Simulation summary

[r2SCAN] Sc₂Ni₃P₄ (space group Cmce), (131) facet, NM calculation: workfunction = 4.63 eV
[RPA, on RPBE's structures] Nb6Zn7 (space group R-3m), (0001) surface: RPA adsorption energy of CO = -2.00 eV
[r2SCAN] NiGe₂ (space group Cmce): V/N = 14.8 Å3/atom
[r2SCAN] Ba₄Zr₃O₁₀ (space group I4/mmm): magnetization M = 0.00 Bohr magnetons per atom